DFT results

| formula | symmetry | case | lab value | theory | result |
|---|---|---|---|---|---|
| W₅Mo₄ | I4/mmm | (100) plane strained biaxially by -3%, remaining dimensions unchanged | - | GGA-PBEsol | lowest optical phonon at the zone centre (negative if imaginary) 129.6 cm⁻¹ |
| Ta₂Nb₂Pt | Cm | - | - | BEEF-vdW | calculated band gap 0.0 eV |
| V₂AuC | R3m | - | - | GGA-PBEsol | resistivity times mean free path, ρλ (mean over directions) 12.02 10⁻¹⁶ Ω m²; resistivity times mean free path, ρλ (in the basal plane) 10.43 10⁻¹⁶ Ω m²; resistivity times mean free path, ρλ (along c) 17.30 10⁻¹⁶ Ω m²; Poisson's ratio (Hill average) 0.306; longitudinal speed of sound in a polycrystal 5.629 km/s; transverse speed of sound in a polycrystal 2.978 km/s |
| LiInSe₂ | I4̄2d | lattice parameters set to LiGaSe₂ values | LiInSe2 (Pna21): refractive index = 2.4331 (single crystal, at 650 nm, middle principal value, as-grown crystal, n_Y) | r2SCAN+D4 | lowest optical phonon at the zone centre (negative if imaginary) 54.77 cm⁻¹; mean electronic relative permittivity 5.545; long-wavelength refractive index (mean over directions) 2.355; birefringence (extraordinary less ordinary index) 0.009 |
| MgHg₃O₄ | I4/mmm | - | - | HSE06 hybrid DFT | calculated band gap 0.0 eV |
| Hf₂RuCu | P4/mmm | - | - | GGA-PBEsol | formation energy -0.4 eV per atom |
| La₃Y₃Zn₃AlSn₂ | Imm2 | - | - | HSE06 hybrid DFT | volume 26 Å³ per atom |
| Cd₄ZnSTe₄ | R3m | - | - | Stillinger-Weber (force field) | volume 31 Å³ per atom |
| MgHfZrZn | P4mm | - | - | PET-OMat-S (machine-learned potential) | bulk modulus 71 GPa |
| Au₂Ga₂S₃Se | C2 | lattice parameters set to Ag₂Ga₂S₃Se values | - | HSE06 hybrid DFT | calculated band gap 2.1 eV |
| MgHfO₃ | R3̄ | - | - | SevenNet-0 (machine-learned potential) | formation energy -3.2 eV per atom |
| CdScInO₄ | Imma | - | - | r2SCAN meta-GGA | density 5.915 g/cm³; mean distance to the nearest neighbour 2.145 Å; lattice constant a 6.403 Å; lattice constant b 6.467 Å; lattice constant c 9.117 Å; mean distance from In to its 6 nearest neighbours 2.182 Å |
| Ra₂YMoO₆ | Fm3̄m | - | - | GGA-PBEsol | lattice constant a 8.415 Å; density 8.170 g/cm³; mean distance to the nearest neighbour 2.197 Å |
| Zr₃Pd₄Bi₄ | I4̄2m | - | - | GGA-PBEsol | elastic constant C33 144.6 GPa; elastic constant C44 42.31 GPa; highest zone-centre vibration of the computed cell 200.2 cm⁻¹; Poisson's ratio (Hill average) 0.331; longitudinal speed of sound in a polycrystal 3.986 km/s; transverse speed of sound in a polycrystal 2.002 km/s |
| rock-salt ZrN | Fm3̄m | -1.5% uniaxial deformation along [111] | unstrained ZrN (NaCl type, Fm-3m): density = 7.349 g/cm³ (X-ray density); unstrained ZrN (cubic, Fm-3m): a = 4.56 Å (298 K) | r2SCAN meta-GGA | lattice constant a 4.577 Å; density 7.293 g/cm³; mean distance to the nearest neighbour 2.288 Å; shortest distance from Zr to its first shell of neighbours 2.288 Å; longest distance from Zr to its first shell of neighbours 2.288 Å; mean transverse strain 0.436 % |
| Cu₂TlAlSe₂S₂ | P1 | - | - | GGA-PBEsol | shear modulus (Hill average) 25.24 GPa; Young's modulus (Hill average) 67.56 GPa; highest zone-centre vibration of the computed cell 406.3 cm⁻¹; energy of mixing from Cu2TlAlSe4 and Cu2TlAlS4 in the I-4 structure 1.498 meV/atom; Poisson's ratio (Hill average) 0.338; longitudinal speed of sound in a polycrystal 4.284 km/s |